Calculated properties

| compound | space group | system | theory | remark | result |
|---|---|---|---|---|---|
| baddeleyite-type hafnium oxide | - | zirconium–barium defect pair (Zr_Hf–Ba_Hf), charge -1, spin 1/2, about C1 symmetry, nucleus: O with 2 Hf at 2.00 to 2.07 Å, 1 O at 2.04 Å and 1 Ba at 2.45 Å, 2.04 Å from the atom with the most spin | r2SCAN on HSE06 geometries | this charge is never the stable one | ¹⁷O quadrupole coupling constant -6.14 MHz; Voronoi atomic spin population ρ 0.425 electrons |
| a shorted capacitor of wurtzite Al0.67Sc0.33N (0001) between Pt(111) electrodes | - | 8 cation planes thick, ordered alloy with zigzag chains of the rarer cation, fcc Pt strained to fit the film, abrupt single-domain model, with Nb in place of the metal of the electrode's first plane at its top interface, polarized toward the top interface | TASK on r2SCAN+rVV10 geometries | not checked against measurements; an electrode reconstructed | top-interface electron Schottky barrier shift with respect to the unmodified interface -0.68 eV |
| (2×1)-reconstructed Si(100) surface with each dimer capped by one NH₂ and one H and all NH₂ on the same side of the row | - | band of the Mo-Cl stretch of Cl bonded to Mo (mixed with the wag of NH2 bonded to Si; motion of the slab's own bonds; 2 modes per cell) at the reacting site after the step N-H* + MoO2Cl2 → N-MoO2Cl* + HCl, A_cell = 1.2 nm² | PBEsol | not checked against measurements; the product may have lower forms | out-of-plane IR intensity per cell 20 km/mol |
| reaction Rh(cod)(Cp)* → Rh(cyclo[CCH2CH2CHCHCH2CH2CH])(Cp)* + H* on Rh(211) precovered with 1.1 (Cp) per nm² | - | 1.78 nm² cell, cod: 1,5-cyclooctadiene | rev-vdW-DF2 | this method missed its lab check on clean surfaces' barriers | saddle-point energy with respect to the gaseous reactant -1.92 eV; transition-state energy relative to that on the clean surface, both referenced to the gas phase 0.91 eV |
| hydroxylated anatase TiO₂(001) surface with a terminal OH density of 4.7 nm⁻² | - | reaction O-H* + Ta(NMe2)5 → O-Ta(NMe2)4* + HNMe2 (first ligand exchange), lateral cell area of 1.28 nm² | RPBE//r2SCAN+rVV10 | not checked against measurements; charge probably enters the slab's conduction band, so it's sensitive to the k-mesh and method | energy of adsorption before reaction, with negative values for bound states 0.53 eV |
| the first transition state in the aqueous cleavage of the Si-O bond of Si(OH)3-OSi(OH)2F (a cluster model of SiO2) by HF2⁻ | - | 3 further explicit waters, etchant at 1 mol/L, associative path; at this point: Si-F forms | ωB97M-V/SMD//B3LYP-D4 | - | Wiberg index of the scissile Si–O bond to the leaving group 0.68; central Si atomic charge (IAO) 1.93 e; IAO charge on the leaving O -1.02 e; bond order (Wiberg) of the nascent Si–F bond 0.20 |
| indium gallium oxide (amorphous, 1 In per 2 Ga) | - | O atom (bonded to 2 In and 2 Ga; 2.64 Å from the defect) at an O vacancy (charge +2; the missing O was bonded to 3 In and 1 Ga; nearest metals In at 2.3 Å, In at 2.3 Å, Ga at 2.5 Å, In at 2.9 Å and Ga at 3.6 Å) | HSE06 on r2SCAN geometries | such values missed their lab check; a learned potential made the glass; includes a lasting rearrangement of the glass | nuclear quadrupole coupling constant C_Q of ¹⁷O 0.87 MHz |
| borophosphosilicate glass (Si₂₈B₆P₄O₇₅, B:P:Si = 3:2:14) | - | reaction B-O + H2S → B-SH + H-O of one molecule with one B-O bond, product of attack on B bonded to 3 O at one representative 1.36 Å bond, leaving O bonded to 1 B and 1 Si, 137° bond angle at that O | r2SCAN+rVV10 | the glass is a bond-switching model; the attacked bond doesn't fully break | net atomic charge on the attacked B (Bader) 2.28 e; q_Bader(leaving O) -1.52 e; q_Bader(S of the molecule) -0.54 e; Bader charge on the transferred H atom 0.68 e |
| gallium nitride | - | zinc–fluorine defect pair (Zn_Ga–F_N), charge +1, Cs symmetry, atom: the defect's F, with 3 Ga and 1 Zn as neighbours | RPBE at r2SCAN's lattice | - | Einstein frequency along the stiffest axis (all other atoms fixed) 275 cm⁻¹ |
| sublimation In2(C5H10N)2(Me)4(s) → In2(C5H10N)2(Me)4(g) (C5H10N has SMILES [NH-]C1CCCC1) | - | molecular crystal, space group P21, hypothetical packing copied from the Al analogue | r2SCAN+rVV10//rev-vdW-DF2 | the same calculation in rev-vdW-DF2 missed its lab check on differences between like compounds; the real compound may be bridged, and far less volatile | energy of sublimation in the static-lattice approximation 133.9 kJ mol⁻¹; molar sublimation enthalpy Δ_subH_m(298 K) 128.8 kJ mol⁻¹ |
| otherwise clean Si₀.₅Ge₀.₅(001)-(2×1) coherently strained to Si (−2.0% strain) | - | reaction SbH* → Sb* + H* (decomposition of an adsorbed fragment; the group's H moves to a surface Si atom that is two bonds from its site) bridging the two atoms of one dimer (Si and Si), lateral cell area of 2.36 nm² | RPBE//r2SCAN+rVV10 | r2SCAN+rVV10 missed its lab check on barriers; one random arrangement of the alloy | forward reaction barrier, Ea,fwd 0.32 eV; Ea,rev 0.51 eV |
| reaction Ir(MeCp)(chd)(g) + 9/2 CH3OH(g) → Ir(s) + 6 C2H4(g) + 9/2 HCHO(g) | - | chd: 1,3-cyclohexadiene | CCSD(T) with measured sublimation enthalpies | - | enthalpy of reaction at 298 K 5.42 eV |
| hydroxylated α-cristobalite SiO₂(101) (4.9 OH/nm², single silanols) | - | etch step (*O)HfF3 + H2O(g) → *OH + HfF3(OH)(g) (H2O breaking the last Hf-O back bond; once the site has reacted with 2 HF; Hf in place of the reacting Si atom; the site also has a dative bond to *OH), 1.63 nm² slab model | RPBE//r2SCAN+rVV10 | not checked against measurements; the reference surface relaxed to a lower form | energy change on adsorption of the intact reactant (negative if bound) -0.23 eV; energy of the separated products relative to the separated reactants 0.35 eV; reaction energy from separated reactants to separated products at the most favorable site found 0.31 eV |
| silicon carbide | P6₃mc, no. 186 | Ga_Si at the C-core 90° Shockley partial in the basal plane, 4H polytype, Burgers vector 1/3⟨1-100⟩, line along ⟨11-20⟩, glide plane (0001), core structure: glide set, with the single-period reconstruction, one defect per 12.3 Å of line | HSE06 on r2SCAN geometries | the same calculation in r2SCAN missed its lab check in Si | defect–dislocation binding energy at EF = EV + 0.51 eV, positive for attraction 0.73 eV; defect–dislocation binding energy at EF = EV + 2.61 eV, positive for attraction 0.50 eV |
| polar orthorhombic Hf₀.₅Zr₀.₅O₂ (space group Pca2_1) with 6.25% of the cations replaced by Sc and 6.25% by P | - | no applied stress, random alloy modelled by one Hf₁₄Zr₁₄Sc₂P₂O₆₄ SQS, single-domain, axis convention: 1 the longest axis, 3 parallel to P on the fluorite-referenced branch | LDA | not checked against measurements; uncertain, as one strain is very soft; linear only in small strains | piezoelectric charge constant d31 0.8 pm/V; piezoelectric charge constant d32 -4.0 pm/V; piezoelectric charge constant d15 2.8 pm/V; piezoelectric charge constant d24 9.9 pm/V |
| amorphous Ga2O3 | - | O atom (bonded to 3 Ga; 2.92 Å from the defect) at interstitial H (charge -1; as H on metal; nearest metals Ga at 1.5 Å, Ga at 2.6 Å, Ga at 2.6 Å, Ga at 2.7 Å and Ga at 3.4 Å) | r2SCAN | not checked against measurements; a learned potential made the glass; usually not the lowest form at this charge; without the cell's charged background, about 0.2 eV higher per unit of positive charge; with the core hole its sign may differ | initial-state ΔBE(O 1s) vs. the O mean in the defect-free film -0.44 eV; initial-state chemical shift of the O 1s XPS binding energy from the same atom's defect-free value -0.23 eV |
| indium zinc oxide (amorphous, 2 In per 1 Zn) | - | O atom (bonded to 2 In and 2 Zn; 3.03 Å from the defect) at an O vacancy with one H 3.3 Å away (charge -1; as H on metal; the missing O was bonded to 3 In and 1 Zn; the metals nearest to the vacant site are In at 1.8 Å, In at 1.9 Å, In at 2.0 Å, In at 3.4 Å and In at 3.5 Å) | LAK on r2SCAN geometries | such values missed their lab check; a learned potential made the glass; metals trap two of the electrons, and in HSE06 such forms are almost never as stable as charge +1 | nuclear quadrupole coupling constant C_Q of ¹⁷O 1.22 MHz |
| reaction Mo(CH2CHCH2)Cp(CO)2* + H* → Mo(CH2CHCH2)(CO)2* + CpH* on Mo(110) precovered with 11.4 H per nm² | - | lateral cell area: 1.75 nm² | harmonic transition-state theory on r2SCAN+rVV10//rev-vdW-DF2 | the same calculation in rev-vdW-DF2 missed its lab check on clean surfaces' barriers; an adsorbed state may be short-lived; the barrier may be too high, as the path starts above the reactants' lowest state; only an estimate, as no saddle converged; may be too fast, as any rise to the separated fragments isn't counted | log10 of the forward reaction rate per site in s⁻¹ at unit coverages and 200 °C -20.2; log10 of the forward reaction rate per site in s⁻¹ at unit coverages and 300 °C -14.1; log10 of the forward reaction rate per site in s⁻¹ at unit coverages and 400 °C -9.8 |
| HCl adsorbed on Al/Cu-terminated η2-CuAl(001) (axes b < c < a) | - | - | detailed balance with unit sticking on rev-vdW-DF2 | this method missed its lab check on binding energies | log10 of the desorption rate constant in s⁻¹ at 200 °C 11.0; log10 of the desorption rate constant in s⁻¹ at 300 °C 11.5; log10 of the desorption rate constant in s⁻¹ at 400 °C 11.9 |
| hydroxylated rutile SnO₂(110) (4.7 terminal OH nm⁻², 4.7 bridging OH nm⁻²) | - | reaction O-H* + Hf(NMe2)4 → O-Hf(NMe2)3* + HNMe2 (first ligand exchange), lateral cell area of 1.29 nm² | r2SCAN+rVV10 | this method missed its lab check on barriers; no saddle was found; sensitive to the slab's thickness | activation barrier from the start of the path 0.00 eV |
| HfZrO4 | Pc | Mg on Hf's site next to a vacancy of O, on the O site with 2 Hf + 1 Zr neighbours at a mean 2.11 Å, net spin 0 μB at charge 0 and 1 μB at charge -1 | DD-r2SCAN | such barriers missed their lab check, and real ones can be far lower | activation barrier for capture of an electron at charge 0, Marcus model 0.03 eV |
| NH₂-, OH- and NH-terminated amorphous Si₂N₂O (1.7, 3.4 and 3.4 per nm², respectively) | - | In atom (bonded to 3 C, and to O of the surface) of intact adsorbed InMe3, at a coverage of 0.85/nm² | PBEsol ΔSCF on r2SCAN+rVV10 geometries | not checked against measurements; one small patch, and a learned potential made the glass; the surface is metastable, as it has a lower form | core-level shift (CLS) of In 3d5/2 relative to indium coordinated by 3 C in a free trimethylindium molecule -1.69 eV |
| iridium oxide | P4₂/mnm, no. 136 | one Ar atom captured by the O monovacancy, Ar coordinated by 3 Ir and 6 O, vacancy formation energy included, Ar referenced to Ar gas and removed O to elemental O | r2SCAN | not checked against measurements | heat of solution without zero-point correction 8.45 eV; zero-point-corrected energy of solution ΔE_sol 8.51 eV |
| the aqueous cleavage of the Zn-S bond of Zn(OH)(H2O)2-SH (a cluster model of ZnS) by HCl | - | 3 further explicit waters, etchant at 1 mol/L, its parts already together, a path on which the metal first binds the new group | ωB97M-V/SMD//B3LYP-D4 | this method missed its lab check; the metal has fewer neighbors than in many solids, so may react far more easily than its film; the metal may hold too few waters; ωB97M-V's barriers on metals are below measured ones | gas-phase electronic energy component of the Gibbs free energy of activation at 25 °C 129.6 kJ mol⁻¹; implicit solvation term in ΔG‡ (25 °C) -67.7 kJ mol⁻¹; ΔZPVE term in ΔG‡ (25 °C) -1.8 kJ mol⁻¹; thermal enthalpy term in the activation free energy at 25 °C -1.7 kJ mol⁻¹; entropy term (-TΔS) of the free energy barrier at 25 °C 3.2 kJ mol⁻¹ |
| single oxygen atom on a suspended single-layer 1H-WSe₂ membrane with one selenium atom missing from its upper side | - | - | r2SCAN+rVV10 | a lower site may be missing; the highest hop lies on one face, not in the crossing | zero-point correction to the barrier to pass through the sheet from where it lands (from above) -0.05 eV |
| seventh transition state in the aqueous cleavage of the Si-N bond of SiF3-NHSi(OH)3 (a cluster model of silicon nitride) by water (helped by H3PO4) | - | 3 further explicit waters, etchant at 1 mol/L, associative path; at this point: Si-N breaks | B3LYP-D4/C-PCM | - | interatomic distance r(Si-N) for the bond to the departing group 2.594 Å; magnitude of the unstable-mode frequency 57 cm⁻¹ |
| purple plague | Fm-3m, no. 225 | yttrium diffusing by the vacancy mechanism, substituting for Al, as a complex with a vacant Al site | r2SCAN | not checked against measurements; may not be converged with the cell's size | Eb(solute–vacancy), with Eb > 0 for attraction 0.70 eV |
| non-crystalline La₂Si₂O₇ | - | reaction La-O + CH3OH → La-OCH3 + H-O of one molecule with one La-O bond, a single bond of length 2.36 Å selected for low TS energy, target La bound to 6 O, departing O bound to 1 Si plus 2 La at 101° and 165° from the bond | rev-vdW-DF2 on r2SCAN+rVV10 geometries | barely checked against measurements; a learned potential made the glass; other bonds change too; probably about 0.2 eV too low, to judge by coupled cluster on molecules; the search is unsure in glasses with a metal | reaction barrier measured from the free molecule and the empty glass -0.42 eV; ETS − E(lowest state of the molecule beside the bond) 0.40 eV |
| wurtzite ZnO | P63mc | Mg on Zn's site next to Si on Zn's site, charge +2, Cs symmetry, local vibrational mode: the 3rd highest of 9 found about its light atoms | HSE06 at r2SCAN's lattice | its lab check passed, but had no case like this; further local modes may be missing | ω_harm 838 cm⁻¹ |
| bare RuO2(110) | - | ordered monolayer of the sulfonic acid C12H26O3S (R-SO3H → RSO3* + H*, R = dodecyl, H* on a surface anion), 2.55 molecules per nm², 1 per cell | optB88-vdW on rev-vdW-DF2 geometries | this kind of calculation missed its lab check; r2SCAN+rVV10's magnetism here may be an artefact; such changes were mostly too negative; noisy by about 0.05 eV; without spin, though the layer may be magnetic | work function shift ΔΦ on coating -1.09 eV |
| amorphous In-Zn oxide (In:Zn = 1:1) | - | H atom (of a hydroxyl; nearest O at 1.007 and 1.62 Å; its O has In at 2.12 Å (which has 6 O), In at 2.18 Å (6 O)) at interstitial H (charge -1; as a hydroxyl; nearest metals In at 2.5 Å, In at 2.7 Å, In at 2.8 Å, In at 2.8 Å and In at 3.1 Å) | r2SCAN | such values missed their lab check, which had only other elements; a learned potential made the glass; it may ionize in a larger cell; metals trap two of the electrons, and in HSE06 such forms are almost never as stable as charge +1 | ²H C_Q 0.177 MHz; quadrupolar asymmetry 0.09 |
| subsurface interstitial Si under the Al-terminated γ-TiAl(110) surface | - | indices of the four-atom cell, 1.5 Si atoms/nm², most stable site 2.15 to 5 Å deep | BEEF-vdW on rescaled rev-vdW-DF2 geometries | the same calculation in rev-vdW-DF2 missed its lab check on pure metals; a whole plane shifted sideways, so it may depend on the slab's size; metastable, as a structure with a displaced host atom lies over 1 eV lower | absorption energy (Si taken from solid Si, negative if exothermic) 2.95 eV |